Crystal, Space group, Method, Magnetic moment [μB/atom]
Mg4CrO4N, I4/mmm, r²SCAN+rVV10, 0.00
YBi2O4I, P4/mmm, r²SCAN+rVV10, 0.00
VMnP, Pnma, DFT-r2SCAN, 0.00
Li3Au4, R-3, DFT-r2SCAN, 0.00
Y2O2Te, P-3m1, DFT-r2SCAN, 0.00
La6WO12, R-3, r²SCAN+rVV10, 0.00
YAsO4, P4/nbm, DFT-r2SCAN, 0.00
NiTi17N18, P4/mmm, DFT-r2SCAN, 0.00